## Sr2Pb2Sb2O (I4mm)
TM results
remark: doubtful: the cell and its end members may not have kept one structure
mixing energy relative to Sr4Sb2O and Pb4Sb2O in the I4mm structure: -24.26 meV per atom